DFT results

Formula	Space group	System	Method	Remark	Substitution energy [eV]
SnSr2O4	P42/ncm, No. 138	K substituting for Sr (K_Sr), 1 out of 8	r2SCAN+D3(BJ)	-	4.95
ZnCd2Mg3S6	P3m1, No. 156	Ga substituting for Zn (Ga_Zn), 1 out of 4	PET-OMat-S+D3(BJ) (machine-learned potential)	-	0.67
cubic perovskite FeSrO3	Pm-3m, No. 221	Cd substituting for Fe (Cd_Fe), 1 out of 7	PBEsol	-	2.92
Ta2Si	I4/mcm, No. 140	Li substituting for Si (Li_Si), 1 out of 8	BEEF-vdW	-	2.42
ordered GeSb2S1.5Te2.5	Cm, No. 8	Al substituting for Ge (Al_Ge) (site 2 of 2), 1 out of 6	r2SCAN+rVV10	-	-0.89
InAgCa2	Fm-3m, No. 225	Au substituting for Ag (Au_Ag), 1 out of 8	r2SCAN+SOC	doubtful: it includes the strain energy of another functional's geometry	-0.89
Co3Si2	P-3m1, No. 164	Al substituting for Si (Al_Si), 1 out of 12	optB86b-vdW	doubtful: it includes the strain energy of another functional's geometry	0.81
NaCN4H3O	Pmma, No. 51	B substituting for C (B_C), 1 out of 4	r2SCAN+D3(BJ)	-	1.18
ordered Sn0.375Ge0.625Se0.125Te0.875	P1, No. 1	S substituting for Te (S_Te) (site 2 of 7), 1 out of 14	PET-OMAD-S (machine-learned potential)	-	-0.20
GaIn5P3Sb3	P3m1, No. 156	Bi substituting for Sb (Bi_Sb) (site 1 of 3), 1 out of 9	SevenNet-l3i5+D3(BJ) (machine-learned potential)	-	0.55
TiSi4C5	Cm, No. 8	Al substituting for Si (Al_Si) (site 4 of 4), 1 out of 12	r2SCAN	-	1.59
6H-RuBaO3	-	Lu substituting for Ba (Lu_Ba) (site 2 of 2), 1 out of 6	PBEsol	-	-0.01